First-principles data

Ca1 N3 W1 (space group C2/m) | r²SCAN | binding energy of a hydrogen-like donor: 89.4 meV | orbital radius of a hydrogen-like donor: 4.71 Å | static permittivity that screens a point charge: 16.7
Cu1 La1 S3 Sr1 (space group Pnma) | r²SCAN | binding energy of a hydrogen-like donor: 103.3 meV | orbital radius of a hydrogen-like donor: 4.6 Å | static permittivity that screens a point charge: 15.6
Na2CuAlP2 (space group Ibam) | r²SCAN+rVV10 | binding energy of a hydrogen-like donor: 67.2 meV | orbital radius of a hydrogen-like donor: 8.8 Å | static permittivity that screens a point charge: 12.3
Be1 Hg2 Te3 (space group Cc) | r²SCAN+rVV10 | binding energy of a hydrogen-like donor: 3.4 meV | orbital radius of a hydrogen-like donor: 123.3 Å | static permittivity that screens a point charge: 17.3
clinopyroxene MgGeO3 (space group C2/c) | r²SCAN | binding energy of a hydrogen-like donor: 106.0 meV | orbital radius of a hydrogen-like donor: 8.6 Å | static permittivity that screens a point charge: 8.0
Cd1 Se4 Zn3 (space group I-42m) | r²SCAN+rVV10 | binding energy of a hydrogen-like donor: 18.5 meV | orbital radius of a hydrogen-like donor: 40.7 Å | static permittivity that screens a point charge: 9.5
ZnAl2GeN4 (space group Pmn21) | r²SCAN | binding energy of a hydrogen-like donor: 50.8 meV | orbital radius of a hydrogen-like donor: 15.8 Å | static permittivity that screens a point charge: 8.9
Mg4CdS5 (space group I-4m2) | r²SCAN | binding energy of a hydrogen-like donor: 100.1 meV | orbital radius of a hydrogen-like donor: 10.8 Å | static permittivity that screens a point charge: 6.7
Ca2GeO4 (space group Pnma) | r²SCAN | binding energy of a hydrogen-like donor: 148.2 meV | orbital radius of a hydrogen-like donor: 6.5 Å | static permittivity that screens a point charge: 7.8
olivine-type MgAl2S4 | r²SCAN | binding energy of a hydrogen-like donor: 123.1 meV | orbital radius of a hydrogen-like donor: 6.0 Å | static permittivity that screens a point charge: 9.8
orthorhombic inverse perovskite Ca3SiO (space group Pnma) | r²SCAN | binding energy of a hydrogen-like donor: 2.2 meV | orbital radius of a hydrogen-like donor: 101.2 Å | static permittivity that screens a point charge: 31.6
Ga1 O6 Sr2 Ta1 (space group I4/m) | r²SCAN | binding energy of a hydrogen-like donor: 78.5 meV | orbital radius of a hydrogen-like donor: 3.61 Å | static permittivity that screens a point charge: 26.4
Al2 S3 (space group R-3c) | r²SCAN | binding energy of a hydrogen-like donor: 38.3 meV | orbital radius of a hydrogen-like donor: 13.2 Å | static permittivity that screens a point charge: 14.2
S3 Sb1 Sc1 (space group Pnma) | r²SCAN+rVV10 | binding energy of a hydrogen-like donor: 19.4 meV | orbital radius of a hydrogen-like donor: 15.4 Å | static permittivity that screens a point charge: 23.6
Al2 Mg1 N4 Si1 (space group I-42m) | r²SCAN | binding energy of a hydrogen-like donor: 95.2 meV | orbital radius of a hydrogen-like donor: 9.3 Å | static permittivity that screens a point charge: 8.1
Ag2Ga2SeS3 (space group C2) | r²SCAN+rVV10 | binding energy of a hydrogen-like donor: 26.2 meV | orbital radius of a hydrogen-like donor: 29.3 Å | static permittivity that screens a point charge: 9.4